Simulation summary

GGA-PBEsol gives Cs2Sn2Cl3Br3 (space group P4mm) (+1.6% (110) biaxial strain, out-of-plane dimension fixed) a nearest-neighbor distance averaged over all atoms of 2.986 angstrom, a minimum distance from Cl to its nearest neighbors of 2.661 angstrom and a distance from Cl to its farthest first-shell neighbor of 2.902 angstrom.
GGA-PBEsol predicts that antiperovskite MnFe3N (-3% uniaxial deformation along [110], cell otherwise fixed) (remark: doubtful) has a nearest-neighbor distance averaged over all atoms of 1.998 angstrom, a minimum distance from N to its nearest neighbors of 1.848 angstrom and a distance from N to its farthest first-shell neighbor of 1.876 angstrom.
GGA-PBEsol gives lanthanum mercury lead silicide (La2HgPbSi2) (space group Imm2) (+1.5% uniaxial deformation along [100], cell otherwise fixed) a nearest-neighbor distance averaged over all atoms of 2.798 angstrom, a minimum distance from Si to its nearest neighbors of 2.483 angstrom and a distance from Si to its farthest first-shell neighbor of 2.647 angstrom.
GGA-PBE predicts that NiAs-type PdSb (+4.5% (10-10) biaxial strain, out-of-plane dimension fixed) has a nearest-neighbor distance averaged over all atoms of 2.846 angstrom, a minimum distance from Sb to its nearest neighbors of 2.846 angstrom and a distance from Sb to its farthest first-shell neighbor of 2.867 angstrom.
GGA-PBE predicts that hafnium tantalum nitride (Hf2Ta5N7) (space group C2/m) (lattice fixed to that of Hf2Ru5N7) has a nearest-neighbor distance averaged over all atoms of 2.156 angstrom and an average distance from the Ta site to its 6 nearest neighbors of 2.177 angstrom.
GGA-PBE gives LaNbO4 (space group I41/a) (+2% biaxial strain in the (001) plane, other dimensions held) a nearest-neighbor distance averaged over all atoms of 1.992 angstrom, a minimum distance from O to its nearest neighbors of 1.882 angstrom and a distance from O to its farthest first-shell neighbor of 1.882 angstrom.
PBE+D3(BJ) gives InGa3Se3S (space group P3m1) (+1.6% biaxial strain in the (0001) plane, other dimensions held) a nearest-neighbor distance averaged over all atoms of 2.505 angstrom, a minimum distance from Se to its nearest neighbors of 2.496 angstrom and a distance from Se to its farthest first-shell neighbor of 2.622 angstrom.
GGA-PBEsol gives TiNbO4 (space group P-4m2) (on the lattice of ScNbO4) a nearest-neighbor distance averaged over all atoms of 1.965 angstrom and an average distance from the Ti site to its 4 nearest neighbors of 1.969 angstrom.